o-HfO2 in Pca21, no. 29, interstitial H next to interstitial H / DFT-HSE06 / metastable ε(-/2-) − Ev: 2.28 eV / metastable Ec − ε(-/2-): 3.81 eV